Simulation summary

* Ac1 N4 V1 Zn2 in #121, (100) slab, 10.7 Å thick film: r2SCAN meta-GGA specific surface energy 1.34 J/m²
* Te2 Ti3 in #139, nanosheet, 1-layer-thick film: HSE06+D3(BJ) (remark: doubtful) WF 4.17 eV
* ordered Cd0.2Zn0.8Se0.8Te0.2 in #119: r2SCAN meta-GGA theoretical band-gap energy 1.38 eV
* Ga4PAs2Sb in Pm, Se substituting for As (site 1 of 2), 1 in 8: PET-OMat-S (machine-learned potential) energy of substitution -0.20 eV
* Cr1 Cu6 O8 in #225, neutral H interstitial, 30 atoms per supercell, pure elements as reference: r2SCAN meta-GGA (remark: doubtful: it includes the strain energy of another functional's geometry) energy of formation -0.08 eV
* Cu1 Ga1 Mn1 in #194, (11-20) slab, 8.2 Å thick film: GGA-PBEsol magnetic moment 1.05 μB/atom
* Cu2 Mg1 O8 P2 in #1: HSE06 hybrid DFT (remark: doubtful) theoretical largest spacing between adjacent energy levels near the Fermi level 3.640 eV
* Nb1 O5 Ta1 in #9, neutral O vacancy (site 5 of 5), 28 atoms per supercell, pure elements as reference: r2SCAN meta-GGA energy of formation 4.90 eV
* LaNiSb in P63/mmc, (11-20) surface, 8.7 Å film: HSE06 hybrid DFT theoretical band-gap energy 0.46 eV
* Ag1 Au6 Sn8 in #148: HISS density of states within about 0.4 eV of the Fermi energy 0.330 states/eV per atom
* L12 TiPt3 in Pm-3m, Co substituting for Pt, 1 in 24: vdW-DF-cx (remark: doubtful: it includes the strain energy of another functional's geometry) energy of substitution 0.44 eV
* Cs2SiH6 in P-3m1, (11-20) surface, 11.5 Å film: PBEsol+D3 electron affinity 1.62 eV